{"formula": "LiLuMo2O8", "sg": "P2", "experimental value": "LiLuMo2O8 (scheelite-type, I41/a): band gap = 3.58 eV", "xc": "r2SCANh", "theoretical band gap [eV]": 3.91}
{"formula": "Pt₄B₃", "sg": "R3m", "xc": "r2SCAN meta-GGA", "average volume per atom [Å^3/atom]": 12.3}
{"formula": "Ag₂CaO₂", "sg": "I4₁/amd", "xc": "TASK", "TASK-calculated energy separation between the lowest direct gap and the fundamental gap [eV]": 0.00}
{"formula": "Mg4Ni3O8", "sg": "I4/mmm", "xc": "r2SCAN meta-GGA", "maximum local magnetic moment [μB]": 1.56, "μ0M [T]": 0.00, "magnetic energy difference ΔE = E_other − EFM (lowest-energy other order) [meV per magnetic atom]": -197}
{"formula": "LiAlGeO₄", "sg": "Imma", "xc": "r2SCAN meta-GGA", "ρ_calc [g cm⁻³]": 4.35, "signed distance to the hull of all other phases (positive above) [meV per atom]": 8, "atomisation energy per atom [eV/atom]": 5.42}
{"formula": "FeNpO₄", "sg": "P2/c", "xc": "r2SCAN meta-GGA", "average volume per atom [Å^3/atom]": 11.6}
{"formula": "Fe₂Co₄B₃", "sg": "I4/mcm", "xc": "r2SCAN meta-GGA", "ΔEf [eV/atom]": -0.20}
{"formula": "AgGaO₂", "sg": "Pna2₁", "xc": "r2SCAN+rVV10", "G [GPa]": 15, "Young's modulus [GPa]": 43}